Simulation summary

| compound | symmetry | method | net moment [μB/atom] |
|---|---|---|---|
| LiLa2Cu2 | P4/mbm | GGA-PBEsol | 0.00 |
| orthorhombic LiNaCsCl₃ | Imm2 | r²SCAN | 0.00 |
| cubic SnBa₂PoO₆ | Fm3̄m | HSE | 0.00 |
| triclinic K₂CsAs₆P₅ | P1 | r²SCAN | 0.00 |